Computed values

| Crystal | Space group | Case | Theory | Remark | Result |
|---|---|---|---|---|---|
| WSi2 | I4/mmm | Ge migration by the vacancy mechanism, on Si's site, paired with a vacancy of Si | r2SCAN meta-GGA | not checked against measurements; activation energies built on it missed their lab check | migration barrier within the (001) plane 0.81 eV; Em (3D), upper bound 1.52 eV; highest transition-state energy among the impurity hops, referenced to the ground-state impurity–vacancy complex 0.57 eV |
| freestanding ZrO2 membrane with (101) faces and 12 cation layers, derived from the polar oIII polymorph (Pca2_1) | - | polar axis: c, adsorbates: none, face labels: as-cut polarization | r²SCAN+rVV10 | this method missed its lab check; the film left that phase as it relaxed, and what it became depends on the search | relative change in interlayer spacing from the bulk value for cation layers 7 and 8 (layer 1 at the positive face of the polarisation) -13.6 %; relative change in interlayer spacing from the bulk value for cation layers 8 and 9 (layer 1 at the positive face of the polarisation) 14.1 %; relative change in interlayer spacing from the bulk value for cation layers 9 and 10 (layer 1 at the positive face of the polarisation) -16.5 %; relative change in interlayer spacing from the bulk value for cation layers 10 and 11 (layer 1 at the positive face of the polarisation) 20.5 %; relative change in interlayer spacing from the bulk value for cation layers 11 and 12 (layer 1 at the positive face of the polarisation) -27.1 % |
| tetragonal STO | - | Pd_{Ti} center, charge -2, spin 1, about Ci symmetry, nucleus: Ti with 6 O at 1.80 to 2.02 Å, 3.89 Å from the atom with the most spin, mean of 2 alike | HSE06 hybrid DFT | not checked against measurements; some of the distortion may be the host's own | e²qQ/h of ⁴⁷Ti -28.1 MHz; quadrupole asymmetry parameter 0.31 |
| wurtzite zinc oxide | - | V_{O}–V_{O}, μ_tot(q = +1) = 1 μB, μ_tot(q = 0) = 0 μB | HSE06 hybrid DFT | one charge is never the lowest (negative U); the pair isn't bound at some charges; the carrier moves to other atoms on the way, and a lower barrier may exist; such barriers missed their lab check, and real ones can be far lower | classical barrier to hole trapping by the defect in charge state 0, from configuration-coordinate curves 0.28 eV; non-radiative hole-capture barrier by Marcus theory, starting from charge state 0 0.09 eV |
| Ga/Gd co-doped rocksalt AlN with 12.5% Ga and 12.5% Gd on the cation sites | - | fully relaxed, single Al36Ga6Gd6N48 SQS | r2SCAN meta-GGA | not checked against measurements | lattice parameter a 4.233 Å |
| reaction Ni(dmap)2* → Ni(CH3N(CH3)CH2C(CH3)O)(dmap)* + H* on Al/Ni-terminated NiAl(110) precovered with 1.2 dmap per nm² | - | 1.64 nm² cell, dmap: 1-dimethylamino-2-propoxide | RPBE//rev-vdW-DF2 | the layer has a lower arrangement that the search missed; the search may have missed a lower arrangement of the layer; the reactant is unbound in this method, so this means little | Ea from the adsorbed reactant 1.52 eV |
| AlH* dissociation to Al* and H* on Al-terminated Ni2Al3(10-11) | - | - | harmonic transition-state theory on r²SCAN+rVV10//rev-vdW-DF2 | the same calculation in rev-vdW-DF2 missed its lab check on barriers | log10 k_fwd (s⁻¹) at 200 °C 6.6; log10 k_fwd (s⁻¹) at 300 °C 7.8; log10 k_fwd (s⁻¹) at 400 °C 8.5; log10 of the backward rate constant in site⁻¹ s⁻¹ at 300 °C and unit coverages 6.2 |
| zinc-blende ZnS(110) with 1 H2S per top Zn (⅓ dissociated into SH and H) | - | N atom (in C2H8N, which has no bond to the surface; bonded to 2 H and 2 C; donating 2 H bonds to S) of reacted HNMe2 (turned into C2H8N (with H from the slab, with no bond to the surface)), surface coverage 0.82 nm⁻² | r²SCAN ΔSCF on r²SCAN+rVV10 geometries | not checked against measurements; the surface is metastable, as it has a lower form; other products may be lower | N 1s CLS vs. N bonded to H and 2 C in gas-phase HNMe2 1.88 eV; initial-state part of the N 1s shift (relative to N bonded to H and 2 C in gaseous HNMe2) 3.68 eV; final-state (screening) part of the N 1s shift (relative to N bonded to H and 2 C in gaseous HNMe2) -1.80 eV |
| zinc-blende GaAs | F-43m | B on Ga's site next to a vacancy of As, charge 0, spin 1/2, about Cs symmetry, nucleus: Ga with 4 As at 2.45 to 2.47 Å, 3.63 Å from the atom with the most spin, mean of 3 alike | PBEsol on HSE06 geometries | this charge is never the stable one | Voronoi spin population of the atom 0.037 electrons |
| O vacancy in the interface region of SiO2 on relaxed Si0.25Ge0.75(001) | - | 1.4 Å into the amorphous SiO2 from interface 1, total charge 0, reaction: Si-Si + H2 → Si-H + H-Si | r²SCAN+rVV10 | one path at one site in one model; the reactants have a lower arrangement; not checked against measurements | energy of the initial state with respect to the neutral site plus free H2 -0.07 eV |
| amorphous oxide of Ga and Zn in the atomic ratio 2:1 | - | O atom (bonded to 2 Ga and 1 Zn; 3.41 Å from the defect) at interstitial H (charge -1; as H on metal; nearest metals Zn at 1.7 Å, Zn at 1.7 Å, Ga at 2.5 Å, Ga at 3.1 Å and Ga at 3.3 Å) | HSE06 on r²SCAN geometries | such values missed their lab check; a learned potential made the glass; usually not the lowest form at this charge; includes a lasting rearrangement of the glass | ¹⁷O quadrupole coupling C_Q (eQV_zz/h) 5.64 MHz |
| MgCl2(10-14) | - | reaction Mg(OH)* + Cl* + H2O(g) → Mg(OH)2* + HCl(g) at a top Mg atom (originally bonded to 5 Cl), 1.56 nm² cell | HSE06-D3(BJ)//r²SCAN+rVV10 | not checked against measurements | ΔE_uptake of the ligand 0.28 eV |